Crystal	Space group	experimental value	Functional	Result
Ta2CoB2	Immm	-	r2SCAN	mass density 13.43 g/cm3; average nearest-neighbor distance 2.148 Å; lattice parameter along the a axis 3.234 Å; b 4.662 Å; lattice parameter c 7.257 Å; ⟨d⟩ from the Ta site to its 15 NNs 2.680 Å
YbSe	Pm-3m	-	PBEsol	mass density 9.426 g/cm3; average nearest-neighbor distance 3.067 Å; lattice parameter along the a axis 3.541 Å; ⟨d⟩ from the Yb site to its 8 NNs 3.067 Å
LiTaO3	P4/mbm	LiTaO3 (trigonal (3m), R3c): density 7.46 g/cm³ (single crystal)	PBEsol	mass density 6.924 g/cm3; average nearest-neighbor distance 2.051 Å; lattice parameter along the a axis 5.373 Å; lattice parameter c 3.919 Å; shortest distance between tantalum and a neighbouring atom 1.959 Å
FeAsP	P2/m	-	HSE06	mass density 6.627 g/cm3; average nearest-neighbor distance 2.282 Å; lattice parameter along the a axis 5.052 Å; b 2.764 Å; lattice parameter c 5.806 Å; ∠(a, c) of the conventional cell 91.26 °